According to r²SCAN, a (101̄1)-oriented surface of Mn₃Ga₄ [No. 166] (t_film = 3.5 Å) has a mean nearest-neighbour distance of 2.561 Å, a film thickness (nucleus to nucleus) of 2.735 Å and a minimum atomic pair distance r_min of 2.525 Å.

According to r²SCAN, a (100)-oriented surface of Co₃PdNi₃ [No. 107] (t_film = 5.0 Å) has a mean nearest-neighbour distance of 2.382 Å, a film thickness (nucleus to nucleus) of 4.385 Å and a minimum atomic pair distance r_min of 2.293 Å.

According to PBEsol, a (101) film of Th2Ge (about 12 Å thick, with Ga for the outermost Ge) has a mean nearest-neighbour distance of 3.032 Å, a height difference Δz between the highest and lowest atoms of 9.730 Å and a nearest-neighbour distance from a substitution site to the rest of the slab of 2.933 Å.

At the PBEsol level, a (010) film of InSn₅ (~14 Å thick ({110} of the parent tetragonal lattice), outermost Sn replaced by Ge) shows a mean nearest-neighbour distance of 2.982 Å, a height difference Δz between the highest and lowest atoms of 11.42 Å and a nearest-neighbour distance from a substitution site to the rest of the slab of 2.844 Å.